Q: What does HISS give for the C$_{Si}$-V$_{O}$ complex in quartz (silica) (P3$_{2}$21, No. 154) (spin state with total moment 0 μB for defect charge +2 and 1 μB for defect charge +1, metastable form of the defect at charge +1) (remark: one charge is never the lowest (negative U); an unsure charge correction; such values missed their lab check)?
A: The E$_{rel}$ (q = +2, from the q = +1 geometry) is 2.81 eV, the Huang–Rhys factor in charge state +2, starting from the geometry of charge state +1 is 48, the effective vibrational quantum ħΩ at charge +2 along the generalized coordinate Q between charge states +2 and +1 is 55 meV, the E$_{rel}$ (q = +1, from the q = +2 geometry) is 2.11 eV, the Huang–Rhys factor in charge state +1, starting from the geometry of charge state +2 is 31 and the effective vibrational quantum ħΩ at charge +1 along the generalized coordinate Q between charge states +2 and +1 is 63 meV.

Q: What does HISS give for N on O's site in monoclinic ZrO2 (P21/c) (on the O site with 3 Zr neighbours at a mean 2.09 Å, net spin 1 μB at charge 0 and 0 μB at charge -1, in a metastable form at charge -1) (remark: one charge is never the lowest (negative U); such values missed their lab check)?
A: The E$_{rel}$ (q = 0, from the q = -1 geometry) is 1.28 eV, the Huang–Rhys factor in charge state 0, starting from the geometry of charge state -1 is 28, the effective vibrational quantum ħΩ at charge 0 along the generalized coordinate Q between charge states 0 and -1 is 40 meV, the E$_{rel}$ (q = -1, from the q = 0 geometry) is 1.26 eV, the Huang–Rhys factor in charge state -1, starting from the geometry of charge state 0 is 26 and the effective vibrational quantum ħΩ at charge -1 along the generalized coordinate Q between charge states 0 and -1 is 42 meV.

Q: What does HSE give for Te$_{O}$ in B4 zinc oxide (spin state with total moment 0 μB for defect charge +2 and 1 μB for defect charge +1) (remark: a lower electronic state was found; such values missed their lab check)?
A: The E$_{rel}$ (q = +2, from the q = +1 geometry) is 1.34 eV.

Q: What does HSE give for the As$_{N}$-N$_{i}$ complex in wurtzite gallium nitride (P6$_{3}$mc, No. 186) (spin state with total moment 0 μB for defect charge +3 and 1 μB for defect charge +2) (remark: it has rearranged away from the named sites; one charge is never the lowest (negative U); from an extrapolated curve; such values missed their lab check)?
A: The E$_{rel}$ (q = +2, from the q = +3 geometry) is 1.79 eV.